Simulation summary

r2SCAN with HSE06's shift gives amorphous Si₀.₇₈B₀.₂₂O₁.₁₅N₀.₄₉₃ (remark: a learned potential made the glass) a theoretical E_Tauc of 5.31 eV and a n (λ = 633 nm) of 1.619.
r2SCAN+rVV10 predicts that amorphous 20.4Ga₂O₃·20.4In₂O₃·40.8SiO₂·18.3ZnO (remark: a learned potential made the glass) has a density of 4.872 g/cm³, a Young's modulus E of 90.9 GPa, an average cation CN of 4.71, an average bond length of 1.927 angstrom and a formation energy of -2.20 eV/atom.
r2SCAN+rVV10 predicts that amorphous B₃₅C₆₅ (2.521 g/cc) (remark: a learned potential made the glass) has a Young's modulus E of 338 GPa, an average coordination number Z of 3.67, an average bond length of 1.571 angstrom, a formation energy of 0.457 eV/atom and a P of 2.4 GPa.
r2SCAN gives amorphous Si₀.₅₇Al₀.₃Y₀.₁₃O₁.₀₈₇N₀.₄₆₆ (remark: a learned potential made the glass) a low-frequency dielectric constant of 8.29.
r2SCAN+rVV10 gives amorphous Sn₁₅Ge₃₅Te₃₅Se₁₅ (remark: a learned potential made the glass) a density of 5.561 g/cm³, a Young's modulus E of 30.6 GPa, an average coordination number Z of 2.99, an average bond length of 2.729 angstrom and a formation energy of -0.0658 eV/atom.
HSE06 gives amorphous 58.5SrO·17Al₂O₃·24.6SiO₂ (remark: a learned potential made the glass) a theoretical E_gap (incl. tail states) of 5.01 eV.
r2SCAN+rVV10 predicts that amorphous 59.4HfO₂·14.3La₂O₃·26.3SiO₂ (remark: a learned potential made the glass) has a density of 7.010 g/cm³, a Young's modulus E of 105 GPa, an average cation CN of 5.93, an average bond length of 2.150 angstrom and a formation energy of -3.58 eV/atom.
r2SCAN with HSE06's shift gives amorphous 57.5SiO₂·14.9La₂O₃·18.4ZrO₂·9.2TiO₂ (remark: a learned potential made the glass) a theoretical E_Tauc of 5.14 eV and a n (λ = 633 nm) of 1.821.
a learned potential predicts that amorphous Ge₁₈.₅Si₁₅Se₆₆.₅ has a density of 3.504 g/cm³, a total atomic number density of 30.07 atoms/nm³ and a MCN of 2.668.
r2SCAN predicts that amorphous Si₀.₆₉Ba₀.₃₁O₀.₆₇₆N₀.₆₇₆ (remark: a learned potential made the glass) has a low-frequency dielectric constant of 10.2.
r2SCAN with HSE06's shift gives amorphous Zr85La15 oxynitride with 20% N (remark: a learned potential made the glass) a theoretical E_Tauc of 3.68 eV and a n (λ = 633 nm) of 2.313.
r2SCAN gives amorphous Zr₅₁La₂₀Au₁₉Cu₁₀ (remark: a learned potential made the glass) a density of 8.214 g/cm³, an average coordination number Z of 12.0, an average bond length of 3.222 angstrom and a formation energy of -0.186 eV/atom.
r2SCAN+rVV10 predicts that amorphous Si₀.₉₄B₀.₀₆O₀.₀₈N₁.₂₆ (remark: a learned potential made the glass) has a density of 2.971 g/cm³, a Young's modulus E of 250 GPa, an average cation CN of 3.95, an average bond length of 1.724 angstrom and a formation energy of -1.15 eV/atom.
r2SCAN with HSE06's shift predicts that amorphous Si60Y40 oxynitride with 33% N (remark: a learned potential made the glass) has a theoretical E_Tauc of 4.76 eV and a n (λ = 633 nm) of 1.880.
r2SCAN+rVV10 gives amorphous Si₀.₄₄Al₀.₃₆Y₀.₂O₁.₂₅₁N₀.₃₁₃ (remark: a learned potential made the glass) a density of 3.389 g/cm³, a Young's modulus E of 121 GPa, an average cation CN of 4.60, an average bond length of 1.906 angstrom and a formation energy of -2.83 eV/atom.
r2SCAN gives amorphous Ca₇₀Mg₂₀La₁₀ (remark: a learned potential made the glass) a density of 2.007 g/cm³, an average coordination number Z of 12.3, an average bond length of 3.791 angstrom and a formation energy of 0.0518 eV/atom.